DFT results

[optB88-vdW//r²SCAN+rVV10] clean (100)-oriented TiN surface, tricarbonyl(trimethylenemethane)ruthenium adsorbed on a full inhibitor layer of pinacolborane (bound by HBpin → HBpin*; 2.2 per nm²), 1.78 nm² supercell (remark: not checked against measurements): molecular E_ads, negative for exothermic adsorption = -0.52 eV
[transition-state theory on rev-vdW-DF2//r²SCAN+rVV10] W(110) (clean surface), reaction [C8H18O3P]H* + Hf(NMe2)4 → [C8H18O3P]Hf(NMe2)3* + HNMe2 (Hf(NMe2)4 = tetrakis(dimethylamido)hafnium) at a full inhibitor layer of octylphosphonic acid (bound by OctPO3H2 → PC8H18O3* + ½ H2; 5.4 per nm²), 1.48 nm² slab cell, gas phase at 10 Pa (remark: not checked against measurements; from a constrained structure, not a true saddle; with estimated vibrations): Arrhenius activation energy at 250 °C, relative to the adsorbed state = 9.17 eV, log10(k/s⁻¹) from the adsorbed state at 250 °C = -79.8, log10 of the reactive sticking coefficient at 250 °C = -94.8
[r²SCAN+rVV10] amorphous HfO2 with 6.7 OH per nm², reaction C8H11O3Si* + H2O → C8H12O3Si + OH* at a full inhibitor layer of trimethoxy(phenyl)silane (bound by SiPh(OMe)3 + H* → SiC8H11O2* + CH4O; 2.5 per nm²), 1.19 nm² cell (remark: this method missed its lab check on layers' densities and losses; one patch of a glass that a learned potential made): energy of the adsorbed products relative to the separated reactants = 0.26 eV, overall reaction energy, separated reactants to separated products = 1.08 eV, reaction energy for desorption of the gaseous product = 0.82 eV
[transition-state theory on ωB97M-V//r²SCAN+rVV10] a-SiO2 (4.1 OH/nm²), reaction Mo(MeCp)(CO)2(NO) → Mo(MeCp)(CO)(NO)* + CO (Mo(MeCp)(CO)2(NO) = dicarbonyl(methylcyclopentadienyl)(nitrosyl)molybdenum) at a full inhibitor layer of (dimethylamino)trimethylsilane (bound by SiMe3(NMe2) + H* → SiC3H9* + C2H7N; 2.8 per nm²), 1.45 nm² slab cell, gas phase at 10 Pa (remark: not checked against measurements; one patch of a glass that a learned potential made; the slab has a lower form; with estimated vibrations): log10 of the site-normalised net rate (s⁻¹) at 150 °C, parallel reactions not considered = -16.5, log10 of the site-normalised net rate (s⁻¹) at 250 °C, parallel reactions not considered = -13.7, log10 of the site-normalised net rate (s⁻¹) at 350 °C, parallel reactions not considered = -11.8
[rev-vdW-DF2//r²SCAN+rVV10] bare Cu(110), reaction [C4H9S]* + MoCl5 → Cl* + [C4H9S]MoCl4 at a full inhibitor layer of butanethiol (bound by BuSH → C4H9S* + ½ H2; 5.6 per nm²), less one molecule per cell,, 1.08 nm² cell (remark: not checked against measurements): overall reaction energy, separated reactants to separated products = -0.09 eV
[transition-state theory on HSE06-D3(BJ)//r²SCAN+rVV10] amorphous Si3N4 with 4.3 NH2 and 4.3 NH per nm², reaction [C9H21NO3Si]H* + Ru(EtCp)2 → [C9H21NO3Si]Ru(EtCp)* + EtCpH (Ru(EtCp)2 = bis(ethylcyclopentadienyl)ruthenium) at a full inhibitor layer of (3-aminopropyl)triethoxysilane (bound by APTES → SiC9H22NO3* + H*; 1.7 per nm²), 1.16 nm² cell, gas at 10 Pa (remark: not checked against measurements; a spectator ligand has slipped on or left its metal; an unconfirmed saddle; its edge-sharing tetrahedra may be unusually reactive; one patch of a glass that a learned potential made; the reference layer relaxed to a lower form; the slab has a lower form; with estimated vibrations): log10(k/s⁻¹) from the adsorbed state at 250 °C = -23.8
[transition-state theory on r²SCAN+rVV10] Ru(0001) (clean surface), reaction Hf(NMe2)4 → Hf(NMe2)3* + NMe2* (Hf(NMe2)4 = tetrakis(dimethylamido)hafnium) at a full inhibitor layer of butyltrihydroxysilane (bound by Si(nBu)(OH)3 → SiC4H11O3* + ½ H2; 5.1 per nm²), 1.57 nm² slab cell, gas phase at 10 Pa (remark: not checked against measurements; a surface atom is drawn up, over an unknown barrier; from a constrained structure, not a true saddle; includes a rearrangement of the surface; the final products' energy is unknown; the inhibitors move aside, over an unknown barrier; with estimated vibrations): log10 of the site-normalised net rate (s⁻¹) at 150 °C, parallel reactions not considered = -76.5, log10 of the site-normalised net rate (s⁻¹) at 250 °C, parallel reactions not considered = -63.2, log10 of the site-normalised net rate (s⁻¹) at 350 °C, parallel reactions not considered = -54.1
[r²SCAN+rVV10] Mo(110) (clean surface), MoCl5 adsorbed on a full inhibitor layer of 1-hexene (bound by BuCHCH2 → BuCHCH2*; 3.3 per nm²), less one molecule per cell,, 1.54 nm² supercell (remark: the inhibitors move aside, over an unknown barrier): closest-contact distance r_min from adsorbate Mo to surface Mo = 2.53 Å, height of the precursor's Mo relative to the undisturbed layer's topmost non-H atom = -3.2 Å, net molecular charge in the adsorbed state (Bader partitioning) = -2.17 e